First-principles data

With DFT-HSE06, we obtain for a two-dimensional crystal of Ge₂AlTaO₆ (space group R3) (2-layer stack) a calculated Eg of 3.32 eV. With DFT-HSE06, we obtain for Br replacing O (6-fold site) in Sr₆HfO₈ (space group Fm-3m) (doped with 6.25% bromine) a calculated max. energy gap near EF of 4.762 eV and a calculated HOMO-LUMO gap of 0.000 eV. Calculations on PtSeO₄ (space group Cmcm) with r2SCAN+D3(BJ) yield a volume of 11.8 Å^3/atom. Calculations on a neutral Sn antisite on the Ag site in AgSn₄Sb₅ (space group I4/mmm) (relative to the pure elements, supercell of 50 atoms) with DFT-PBEsol yield an E_f of -0.62 eV. Calculations on Mg replacing Na in Na₂LiAu₃ (space group P6₃/mmc) (1/12 substitution) with DFT-r2SCAN yield a substitutional energy of 0.12 eV. Calculations on Mg₃PdAu(0 1 0) (space group Cmcm) (d_slab = 7.9 Å) with DFT-r2SCAN yield a ⟨dNN⟩ of 2.743 Å, a z_max − z_min of the slab's atomic positions of 5.994 Å and a minimum interatomic distance of 2.719 Å. With r2SCAN+SOC, we obtain for Ta₂AuAl(1 0 0) (space group I4/mmm) (d_slab = 9.7 Å) a density of states within about 0.2 eV of the Fermi energy of 0.643 states/eV per atom. With PBEsol+DMFT, we obtain for Ti₃InS₆ (space group R-3) a long-time d-shell moment in the paramagnet (maximum over sites) of 0.141 Bohr magnetons, a largest instantaneous d-shell magnetic moment of 1.481 Bohr magnetons and a ratio of the quasiparticle effective mass to the band mass of 1.156. With vdW-DF, we obtain for Ti replacing Lu in Lu₂MnSe₄ (space group I4₁/amd) (1/8 substitution) a total magnetic moment per cell of 21 Bohr magnetons and a largest atomic spin magnetic moment of 4.352 Bohr magnetons. With r2SCAN+SOC, we obtain for Hf substituting for W in Ta2W2Mo (space group R-3m) (1 in 14) a density of states within about 0.4 eV of the Fermi energy of 0.637 states/eV per atom. With HSE12s, we obtain for Ag₂Cu₃F₈ (space group C2/m) a net magnetization of 0.23 μB per atom. Calculations on Sn replacing Ir (site 2 of 4) in 9M-barium iridium trioxide (1/6 substitution) with r2SCAN+rVV10 yield a density of states within about 0.4 eV of the Fermi energy of 0.326 states/eV per atom, a spin polarisation in the vicinity of the Fermi level of -38.50 %, a total magnetic moment per cell of 2.999 Bohr magnetons and a largest atomic spin magnetic moment of 0.435 Bohr magnetons. With DFT-HSE06, we obtain for DyHg (space group Pm-3m) a calculated Eg of 0.00 eV. Calculations on a two-dimensional crystal of Sc₂S₂BrI (space group Pmm2) (1 layer thick) with DFT (LDA) yield a calculated Eg^dir of 1.800 eV. Calculations on the (001) surface of LaPdGe2 (space group Cmcm) (8.8 Å film) with r2SCAN+D3(BJ) yield a density of states within about 0.2 eV of the Fermi energy of 0.437 states/eV per atom. With DFT-r2SCAN, we obtain for the (101) surface of Sr2BiF2 (space group I4/mmm) (15.5 Å film) a surface energy of 0.65 J/m^2. With DFT-r2SCAN, we obtain for Pt replacing Nb in Nb₂AlC MAX phase (1/16 substitution) a cell length a of 3.106 Å, a lattice parameter c of 13.90 Å, a mean distance between the dopant and its 3 nearest neighbours of 2.468 Å and a per-atom volume change ΔV/V0 of -0.308 %. With r2SCAN+D3(BJ)-ATM, we obtain for Ta replacing vanadium in alpha-TeVO₄ (1/8 substitution) (remark: doubtful) a calculated max. energy gap near EF of 1.008 eV. Calculations on FeRh₂Al₃ (space group P4/mmm) with DFT-PBEsol yield a bulk modulus B0 of 207 GPa. With vdW-DF2, we obtain for Ti₃Fe₂Ru₄Si₃ (space group Imm2) a transverse elastic wave velocity in the polycrystal of 3.757 km s⁻¹ and a θD from elastic constants of 521.1 K. With DFT-PBEsol, we obtain for the (10-10) surface of ScAg2InO4 (space group P-3m1) (11.2 Å film) an ionization potential (IP) of 5.47 eV. Calculations on a sheet of Li2TeCl6 (space group P-31m) (1 layer) with r2SCAN+D3(BJ)-ATM yield a CBM depth below vacuum of 4.32 eV. With TM, we obtain for Al₃N₂P (space group Cmc2₁) a formation energy per atom of -1.02 eV atom⁻¹. Calculations on RhPt₅ (space group Cmmm) with DFT-PBEsol yield a bulk modulus B0 of 289 GPa.